## orthorhombic Al₃Ir₃Ti₂HfMg₃ in #44
PET-OMAD-S+D3(BJ) (machine-learned potential) results
modulus of rigidity (Hill average): 65.30 GPa
E_VRH: 172.0 GPa
highest zone-center phonon frequency of the computed cell: 411.6 1/cm
excess enthalpy over a mechanical mixture of F4̄3m MgTiIrAl and F4̄3m MgHfIrAl: 2.388 meV/atom
Poisson's ratio (Voigt–Reuss–Hill average): 0.317
longitudinal wave speed cL in a polycrystal: 5.104 km s⁻¹